Relaxed structures from a DFT study of Cu on B's site in free-standing monolayer h-BN

They can include metastable forms and reference structures, such as a clean host or a free molecule. Learned potentials proposed many of the starting structures, and made any amorphous part.

A slab (B80CuN81, charge +1, net moment 1 μB), relaxed in HSE06:
162
Lattice="22.4557 0 0 -11.2278 19.4472 0 0 0 16" pbc="T T F"
Cu 0.005 0 7.094
N 0.004 1.654 7.831
N -9.799 18.624 7.848
N 9.794 18.617 7.818
N 19.955 1.444 8.246
B -1.263 2.212 8.183
B 1.267 2.212 8.19
B -9.946 17.246 8.195
B 9.944 17.245 8.177
B -8.681 19.439 8.2
B 8.68 19.436 8.174
N 2.502 1.445 8.262
N 11.227 16.558 8.252
B 3.74 2.161 8.489
B 18.715 2.159 8.479
N -1.257 3.628 8.462
N 1.259 3.629 8.467
B -0.001 4.337 8.533
B 11.226 15.127 8.48
N -8.716 16.545 8.473
N 8.713 16.542 8.451
B -7.474 17.279 8.542
B 7.47 17.278 8.519
N -7.458 18.723 8.477
N 7.456 18.721 8.45
B 5.005 0 8.605
B 17.452 0 8.587
N 4.991 1.442 8.596
N 17.466 1.441 8.584
N 3.744 3.602 8.594
N 18.713 3.6 8.588
B -2.502 4.332 8.596
B 2.504 4.336 8.6
N 9.981 14.404 8.584
N 12.474 14.404 8.59
B -8.726 15.114 8.601
B 8.725 15.111 8.587
B 6.237 2.162 8.704
B 16.221 2.16 8.692
N 6.238 3.601 8.733
N 16.219 3.601 8.723
B 4.991 4.32 8.704
B 17.467 4.32 8.695
N -2.498 5.768 8.719
N 0 5.768 8.69
N 2.498 5.768 8.723
B -1.249 6.487 8.747
B 1.249 6.485 8.749
N 11.228 12.245 8.725
B 9.982 12.966 8.694
B 12.474 12.965 8.697
N -7.482 14.4 8.723
N 7.481 14.399 8.71
B 6.235 15.123 8.736
N -6.234 16.564 8.696
N 6.231 16.562 8.677
B 4.986 17.284 8.736
N -4.984 18.727 8.726
N 4.983 18.726 8.71
B 7.488 0.001 8.779
B 9.982 0.002 8.847
B 12.475 0 8.843
B 14.966 0 8.768
N 7.484 1.441 8.77
N 9.98 1.441 8.838
N 12.476 1.441 8.833
N 14.972 1.441 8.759
B 8.733 2.16 8.81
B 11.227 2.161 8.838
B 13.725 2.162 8.803
N 8.733 3.601 8.814
N 11.228 3.601 8.836
N 13.724 3.601 8.807
B 7.484 4.322 8.79
B 9.981 4.322 8.832
B 12.477 4.32 8.829
B 14.971 4.321 8.783
N 4.99 5.761 8.77
N 7.485 5.762 8.814
N 9.981 5.762 8.837
N 12.476 5.762 8.834
N 14.971 5.761 8.808
N 17.466 5.76 8.763
B -3.746 6.485 8.774
B 3.744 6.486 8.779
B 6.239 6.482 8.811
B 8.734 6.481 8.832
B 11.227 6.482 8.838
B 13.724 6.483 8.828
B 16.219 6.48 8.805
N -3.744 7.924 8.83
N -1.248 7.924 8.824
N 1.248 7.924 8.825
N 3.744 7.924 8.834
N 6.238 7.922 8.838
N 8.733 7.923 8.837
N 11.228 7.923 8.835
N 13.723 7.922 8.835
N 16.218 7.922 8.834
B -4.991 8.644 8.845
B -2.496 8.643 8.848
B -0.002 8.644 8.847
B 2.496 8.645 8.849
B 4.992 8.642 8.848
B 7.485 8.643 8.84
B 9.981 8.644 8.83
B 12.476 8.642 8.829
B 14.969 8.643 8.837
N 7.486 10.084 8.835
N 9.981 10.084 8.808
N 12.475 10.084 8.809
N 14.97 10.084 8.835
B -6.238 10.802 8.846
B 6.239 10.804 8.844
B 8.734 10.804 8.804
B 11.227 10.805 8.784
B 13.723 10.805 8.805
N -6.238 12.243 8.831
N 6.237 12.243 8.826
N 8.734 12.245 8.761
N 13.721 12.245 8.764
B -7.485 12.961 8.775
B -4.99 12.964 8.849
B 4.99 12.963 8.842
B 7.483 12.961 8.769
N -4.99 14.405 8.827
N 4.989 14.404 8.815
B -6.236 15.121 8.751
B -3.744 15.125 8.849
B 3.74 15.125 8.839
N -3.742 16.566 8.827
N 3.741 16.565 8.815
B -4.986 17.287 8.753
B -2.494 17.286 8.85
B 2.495 17.287 8.841
N -2.494 18.727 8.833
N 2.494 18.727 8.825
N -4.991 10.083 8.864
N -2.496 10.084 8.881
N 0 10.084 8.885
N 2.495 10.084 8.881
N 4.99 10.083 8.863
B -3.744 10.804 8.878
B -1.248 10.805 8.893
B 1.248 10.803 8.892
B 3.742 10.804 8.876
N -3.743 12.244 8.881
N -1.248 12.244 8.905
N 1.247 12.244 8.903
N 3.742 12.244 8.877
B -2.496 12.963 8.893
B -0.002 12.965 8.906
B 2.495 12.965 8.889
N -2.496 14.405 8.886
N -0.001 14.405 8.903
N 2.494 14.405 8.879
B -1.247 15.127 8.892
B 1.247 15.125 8.888
N -1.248 16.566 8.88
N 1.247 16.566 8.876
B -0.001 17.287 8.875
N 0 18.727 8.862
